Task: estimate the transition-state theory on ωB97M(2)//PBE0-D3(BJ) result for the gas-phase reaction Zn(NMe2)2 → ZnH(NMe2) + MeN=CH2 (remark: not checked against measurements).
Answer: log10(k∞/s⁻¹) at 200 °C -6.4, log10(k∞/s⁻¹) at 300 °C -2.8 and log10(k∞/s⁻¹) at 400 °C -0.3

Task: estimate the B2GP-PLYP-D3(BJ)//ωB97X-D3(BJ) result for the gas-phase dissociation MoCl3(NMe2) → MoCl3 + NMe2 (remark: not checked against measurements).
Answer: bond dissociation energy at 0 K 3.08 eV

Q: What does ωB97M(2)//PBE0-D3(BJ) give for the gas-phase reaction BiMe3 + HF → BiMe2F + CH4 (remark: not checked against measurements; the barrier from the reactants' complex may be much higher)?
A: The single-step enthalpy of the transition state relative to separated reactants at 298 K is 102.9 kJ/mol.

Q: What does HSE06 on r2SCAN geometries give for an In atom (bonded to 5 O; 2.81 Å from the defect) at interstitial H (charge +1; as a hydroxyl; nearest metals In at 2.4 Å, In at 2.7 Å, In at 2.8 Å, In at 2.9 Å and In at 3.3 Å) in amorphous indium zinc oxide with an atomic In:Zn ratio of 2:1 (remark: such values missed their lab check, which had only other elements; a learned potential made the glass)?
A: The ¹¹⁵In C_Q is 165 MHz.

Task: estimate the r2SCAN ΔSCF on r2SCAN+rVV10 geometries result for a C atom (bonded to 2 H, C and S) of intact adsorbed EtSH on pristine iridium (111) substrate (at a coverage of 0.98/nm²) (remark: not checked against measurements).
Answer: core-level C 1s binding-energy shift (relative to C bonded to 2 H, C and S in gaseous EtSH, after adding the adsorbate-free surface's work function) -1.08 eV, initial-state part of the C 1s shift (relative to C bonded to 2 H, C and S in gaseous EtSH, after adding the adsorbate-free surface's work function) 1.49 eV and final-state (screening) part of the C 1s shift (relative to C bonded to 2 H, C and S in gaseous EtSH, after adding the adsorbate-free surface's work function) -2.57 eV

Q: What does LAK on r2SCAN geometries give for an O atom (bonded to 1 Ga and 2 Zn; 3.12 Å from the defect) at an O vacancy (charge 0; the missing O was bonded to 1 Ga and 3 Zn; nearest metals Zn at 1.3 Å, Zn at 1.6 Å, Zn at 1.8 Å, Ga at 2.3 Å and Zn at 3.3 Å) in amorphous Ga-Zn oxide (Ga:Zn = 1:5) (remark: such values missed their lab check; a learned potential made the glass)?
A: The ¹⁷O quadrupole coupling C_Q (eQV_zz/h) is 3.36 MHz.

Q: What does transition-state theory on rev-vdW-DF2//r2SCAN+rVV10 (no better than guessing on published processes) give for the initial uptake of tricarbonyl(trimethylenemethane)ruthenium after the inhibitor 1-hexyne (100 Pa; a full layer wherever it stays) on bare TiN(100) surface relative to an amorphous Si3N4 surface with NH2 and NH densities of 4.3 and 4.3 nm⁻² (precursor pressure at the surface 10 Pa) (remark: this method missed its lab check on sticking probabilities; first steps on ideal surfaces, not a film's selectivity; one patch of a glass that a learned potential made; the limits are for a further step that takes 1 s or no time; the slab has a lower form; this approach missed its lab check on selectivity; uptake on TiN(100) is rough)?
A: The lower-bound estimate of the decadic logarithm of the uptake-rate ratio of TiN(100) to Si3N4 at 150 °C is 3.8, the lower-bound estimate of the decadic logarithm of the uptake-rate ratio of TiN(100) to Si3N4 at 250 °C is -24.8, the lower-bound estimate of the decadic logarithm of the uptake-rate ratio of TiN(100) to Si3N4 at 350 °C is -1.6, the upper bound of the log10 uptake-rate ratio of TiN(100) to Si3N4 at 150 °C is 13.7, the upper bound of the log10 uptake-rate ratio of TiN(100) to Si3N4 at 250 °C is -16.8 and the upper bound of the log10 uptake-rate ratio of TiN(100) to Si3N4 at 350 °C is 9.7.

Task: estimate the r2SCAN on r2SCAN+rVV10 geometries result for the adsorbed product of the step SiH4 → SiH3* + H* on bare Mo(110) (coverage 0.89 per nm²) (remark: the product may have lower forms).
Answer: adsorbate-modified work function 4.50 eV

Task: estimate the r²SCAN result for ZrO2:Sc (Pca2₁, 6.25% cation-site substitution, 1.56% of O sites vacant for charge balance) ((111) epitaxial film, -2% biaxial strain, alloy modeled by one Zr30Sc2O63 SQS) (remark: not checked against measurements).
Answer: calculated band gap Eg (counting any defect levels) 3.83 eV

Task: estimate the rev-vdW-DF2 result for the reaction Ru(Me-amd)2* + H* → Ru(Me-amd)* + HMe-amd* on Ru/Si-terminated CsCl-type RuSi(110) (HMe-amd: N,N'-dimethylacetamidine, Me-amd: N,N'-dimethylacetamidinate) (remark: the barrier may be far too high, as the path may not begin at the reactant's lowest pose; DFT didn't follow the whole path).
Answer: ruthenium-nitrogen distance in the activated complex (bond being broken) 2.19 Å, forming N-H bond distance at the TS 2.50 Å, ν‡ (magnitude of the imaginary frequency, fixed slab) 278 1/cm, q_Bader(ads) at the TS -1.35 e and zero-point energy correction to the forward activation energy -0.01 eV

Q: What does r2SCAN+rVV10//rev-vdW-DF2 give for SiH3CH3(ads) → CH3(ads) + SiH3(ads) on RhSi(011) with Si termination, MnP structure type, axes b < a < c (remark: the same calculation in rev-vdW-DF2 missed its lab check)?
A: The barrier height from the adsorbed reactant to the transition state is 2.01 eV and the energy of the activated complex relative to the reactant in the gas phase is 1.42 eV.

Q: What does LAK on r2SCAN geometries give for an H atom (of a hydroxyl; nearest O at 0.970 and 1.91 Å; its O has In at 2.08 Å (which has 5 O), In at 2.13 Å (6 O)) at interstitial H (charge +1; as a hydroxyl; nearest metals In at 2.5 Å, In at 2.7 Å, Ga at 2.7 Å, In at 2.8 Å and In at 2.9 Å) in amorphous In-Ga-Zn oxide (In:Ga:Zn = 10:1:1) (remark: such values missed their lab check, which had only other elements; a learned potential made the glass; includes a lasting rearrangement of the glass)?
A: The ²H C_Q is 0.280 MHz and the η (EFG) is 0.01.

Q: What does r2SCAN-D4//ωB97X-D3(BJ) give for gaseous Mo(PF3)4 (name: tetrakis(trifluorophosphine)molybdenum) (remark: not checked against measurements)?
A: The vertical ionisation energy (VIE) is 8.81 eV, the adiabatic ionisation potential (AIP) is 8.20 eV, the EA_v is 1.89 eV, the adiabatic electron affinity is 2.37 eV and the anion VDE is 2.76 eV.

Task: estimate the r2SCAN-D4//ωB97X-D3(BJ) result for the gas-phase ion-pair formation e⁻ + Rh(thd)(CO)2 → Rh(CO)2⁻ + thd⁺ (rearranged) + e⁻ (thd: 2,2,6,6-tetramethyl-3,5-heptanedionato) (remark: not checked against measurements).
Answer: thermodynamic threshold (T = 0 K) 8.17 eV

Q: What does transition-state theory on optB88-vdW//r2SCAN+rVV10 give for the reaction [C6H6N]* + Ru(EtCp)2 → EtCp* + [C6H6N]Ru(EtCp) (Ru(EtCp)2 = bis(ethylcyclopentadienyl)ruthenium) at a full inhibitor layer of aniline (bound by aniline → C6H6N* + ½ H2; 5.4 per nm²), less one molecule per cell, on clean (111) surface of copper (1.48 nm² surface unit cell, gas-phase pressure of 10 Pa) (remark: not checked against measurements; a higher saddle may lie on the way; a surface atom is drawn up, over an unknown barrier; no saddle was found; the products lie above the transition state; with estimated vibrations)?
A: The log10 of the site-normalised net rate (s⁻¹) at 150 °C, parallel reactions not considered is -43.0, the log10 of the site-normalised net rate (s⁻¹) at 250 °C, parallel reactions not considered is -34.2 and the log10 of the site-normalised net rate (s⁻¹) at 350 °C, parallel reactions not considered is -28.2.

Task: estimate the r2SCAN on r2SCAN+rVV10 geometries result for one Ne atom in amorphous SiOCN with 11% H (modelled as Si40O40N18C10H14) (remark: not checked against measurements; the glass is a bond-switching model).
Answer: ΔE_sol (free gas → lowest-energy site, negative if exothermic, median over 5 cells) -0.06 eV

Q: What does r²SCAN give for H at a vacancy trap on the C sublattice of ZrC (zirconium(IV) carbide) in Fm-3m (remark: not checked against measurements)?
A: The log₁₀ cv for 50% H trapping at 100 °C (cv in vacancies per host atom) is -24.5, the log₁₀ cv for 50% H trapping at 400 °C (cv in vacancies per host atom) is -13.5 and the log₁₀ cv for 50% H trapping at 800 °C (cv in vacancies per host atom) is -8.5.

Q: What does ωB97M-V//ωB97X-D3(BJ) give for gas-phase SiF3(SH) fragmentation yielding SiF3 and SH (remark: not checked against measurements)?
A: The bond dissociation energy at 0 K is 4.20 eV.

Task: estimate the transition-state theory on HSE06-D3(BJ)//r2SCAN+rVV10 result for tetrakis(dimethylamido)hafnium adsorbed on a full inhibitor layer of aniline (bound by aniline + OH* → C6H6N* + H2O; 2.7 per nm²) on amorphous MoO3 with 4.1 OH per nm² (a model of molybdenum's native oxide) (1.46 nm² cell, gas at 10 Pa) (remark: not checked against measurements; one patch of a glass that a learned potential made; with estimated vibrations).
Answer: log10 of the equilibrium site occupancy (fraction of sites) by the intact molecule at 250 °C, neglecting reactions 0.0

Task: estimate the r2SCAN-D4//ωB97X-D3(BJ) result for the Cl⁻ + TeO2⁺ ion-pair channel of gas-phase TeO2Cl under electron impact (remark: not checked against measurements).
Answer: thermodynamic threshold (T = 0 K) 8.48 eV

Task: estimate the r²SCAN result for interstitial hydrogen (H_i) in rutile titanium(IV) oxide in P42/mnm.
Answer: shortest H–O separation, defect charge +1 0.98 Å and shortest H–O separation, defect charge 0 0.98 Å

Task: estimate the ωB97M-V//ωB97X-D3(BJ) result for gaseous RuF3 (name: ruthenium trifluoride).
Answer: anion relaxation energy (E_relaxed − E_neutral geometry) -0.43 eV

Task: estimate the HSE06-D3//r2SCAN+rVV10 result for CoCp(CO)2 adsorbed on hydroxylated monoclinic HfO2(-111), with 2.3 terminal OH, 2.3 bridging OH and 2.3 H2O per nm² (adsorbed without dissociation, 0.76/nm²) (remark: not checked against measurements).
Answer: energy of adsorption, negative when adsorption is favorable -0.83 eV

Q: What does CCSD(T)//ωB97X-D3(BJ) give for the gas-phase ion-pair formation e⁻ + GaMe2Cl → GaMe2⁺ + Cl⁻ + e⁻ (remark: not checked against measurements)?
A: The thermodynamic threshold (T = 0 K) is 7.16 eV.